DFT results

crystal	space group	method	high-frequency dielectric constant ε∞	optical refractive index	refractive index anisotropy (Δn)	electronic zero-frequency reflectivity R(0)	αe [Å³ per formula unit]
CaBi2PdO6	R3	HSE06 hybrid DFT	6.05	2.46	0.074	0.178	21.0